Formula, Space group, Method, Remark, Result
Sr3ZnO4, Cmmm, r2SCAN, -, electron density of states mass 0.34 m_e; effective density of conduction states at 300 K 5e+18 per cm³; distance to the next conduction band 1.44 eV; hole mass 1.4 m_e; hole density of states mass 3.3 m_e; effective density of valence states at 300 K 1.5e+20 per cm³
NbNiRhTa, "P4mm, tetragonal", r2SCAN, "metallic, and in good metals electrons carry most of the heat", bulk over shear modulus 2.90; longitudinal sound speed 5.21 km/s; transverse sound speed 2.53 km/s; mean sound speed 2.84 km/s; Debye temperature 342 K; minimum lattice thermal conductivity 0.93 W/(m K)
LiCu2Ge, Fm-3m, r2SCAN, -, colour CIELAB (L*) 59; colour CIELAB (a*) 49; colour CIELAB (b*) -17; colour CIELAB (C*) 52
Au₅LiPd₂, "I4/mmm, tetragonal", r2SCAN, -, mean Bader charge (Li) 0.88 e; mean Bader charge (Pd) 0.05 e; mean Bader charge (Au) -0.19 e